Computed values

At the PBEsol level, cubic copper nickel iron sulfide (CuNi$_{4}$FeS$_{8}$) (space group F$\bar{4}$3m) shows an energy of formation of -0.4 eV per atom.
According to PBEsol, tetragonal cesium gold indium bromide (Cs$_{2}$AuInBr$_{6}$) (space group P4/mmm) has an energy of formation of -1.2 eV per atom.
According to PBE+D3(BJ), monoclinic AlB$_{4}$P$_{5}$ (space group Cm) has an energy of formation of -0.4 eV per atom.
At the LDA level, trigonal Pt-Ni-Cu compound PtNiCu$_{3}$ (space group P3m1) (remark: doubtful: it includes the strain energy of another functional's geometry) shows an energy of formation of 0.3 eV per atom.